When the aqueous oxidation of the Ge-H bond of GeH(SiH₃)₂-H (a SiGe cluster model) by H₂O₂ with HF (3 extra explicit H2O, preassociated etchant at 1 mol/L, concerted oxidation) is calculated with ωB97M-V/SMD//B3LYP-D4 (remark: this method missed its lab check; probably too high, as this functional overestimates saddles with a long O-O bond), the electronic energy of the transition state relative to the separated reactants (Ge-O forms, H-O forms, Ge-H breaks, O-O breaks and H transfer) is 111.6 kJ/mol.
When Ta–O bond scission in TaO(OH)₂-OTaO(OH)₂, a molecular model of Ta₂O₅, via acidic hydrolysis with H₃O⁺ in water (with 2 extra water molecules treated explicitly, 1 mol L⁻¹ etchant, via hydrolysis) is calculated with ωB97M-V/SMD//B3LYP-D4 (remark: this method missed its lab check; no saddle was found, so a constrained structure stands in for it; includes the metal's uptake of water; the metal may hold too few waters; forms with a further bridge, which can be much lower, were left out), the electronic energy of the Ta–O bond-breaking TS with respect to the isolated reactants is -92.1 kJ mol⁻¹.
When the aqueous H₃PO₄ plus H₃O⁺ etching step breaking the Si-O bond of Si(CH₃)₃-OSi(OH)₃ (silylated oxide or low-k film cluster model) (adduct-free direct pathway, 1 M etchant as a preformed complex, 3 added explicit waters) is calculated with ωB97M-V/SMD//B3LYP-D4 (remark: this method missed its lab check), the electronic energy of the transition state relative to the separated reactants (Si-O forms, Si-O breaks and 2 H transfers) is 23.0 kJ/mol.
We ran ωB97M-V/SMD//B3LYP-D4 on the aqueous cleavage of the Sn-O bond of Sn(OH)3-OIn(OH)2(H2O) (a cluster model of an oxide of In, Ga, Zn or Sn, such as IGZO or ITO) by water (hydrolytic cleavage in neat water with 3 additional explicit waters) (remark: this method missed its lab check; includes the metal's uptake of water; the metal may hold too few waters; forms with a further bridge, which can be much lower, were left out) and found that its electronic energy of the Sn–O bond-breaking TS with respect to the isolated reactants is -107.8 kJ mol⁻¹ and its electronic energy ΔE of the product complex referenced to the free reactants is -118.3 kJ mol⁻¹.
We ran ωB97M-V/SMD//B3LYP-D4 on the aqueous cleavage of the Sn-O bond of Sn(OH)3-OSn(OH)2CH3 (a cluster model of a tin-oxo resist) by acid hydrolysis with H3O⁺ (with 3 extra water molecules treated explicitly, 1 mol L⁻¹ etchant, via hydrolysis) (remark: this method missed its lab check; includes the metal's uptake of water; the metal may hold too few waters; forms with a further bridge, which can be much lower, were left out) and found that its electronic energy of the Sn–O bond-breaking TS with respect to the isolated reactants is -114.9 kJ mol⁻¹.